DFT (r2SCAN) predicts that the interface between C49-TiSi2(131) and Si(111) (remark: an idealized interface; this method failed its lab check) has a Φ_Bn of 0.68 eV and a Schottky barrier height to p-type material, φ_Bp of 0.10 eV.
r2SCAN with HSE06 band edges predicts that Zr2Cu on O-terminated diamond(110) (remark: this method failed its lab check) has an n-type Schottky barrier height of 2.86 eV and a p-type Schottky barrier height of 2.44 eV.
r2SCAN with HSE06 band edges gives ErS on Si(001) (remark: this method failed its lab check; 4f levels left out) an n-type Schottky barrier height of 0.72 eV and a p-type Schottky barrier height of 0.39 eV.
r2SCAN with HSE06 band edges predicts that the interface between RhGe and AlGaN2(000-1) (remark: this method failed its lab check) has an n-type Schottky barrier height of 2.32 eV and a p-type Schottky barrier height of 1.87 eV.
r2SCAN with HSE06 band edges predicts that TaPd2 on 4H-SiC(000-1) (remark: this method failed its lab check) has an n-type Schottky barrier height of 1.24 eV and a p-type Schottky barrier height of 1.90 eV.
r2SCAN+rVV10 with HSE06 band edges predicts that Fd-3m TiW(110) [bcc (110)] on I-42d MgGeP2(110) (remark: this method failed a lab check: a barrier's change between two metals on one substrate) has an n-type Schottky barrier height of 0.70 eV and a p-type Schottky barrier height of 1.39 eV.
r2SCAN+rVV10 with HSE06 band edges gives the phosphorene monolayer/Fe(110) interface (remark: the sheet didn't stay whole; this method failed a lab check: a barrier's change between two contacts, against spectra) an n-type Schottky barrier height of 0.626 eV and a p-type Schottky barrier height of 0.892 eV.
r2SCAN+rVV10 with HSE06 band edges gives P-3m1 Ta2C(0001) on R-3m B6P(01-12) (remark: this method failed a lab check: a barrier's change between two metals on one substrate) an n-type Schottky barrier height of 1.13 eV and a p-type Schottky barrier height of 2.08 eV.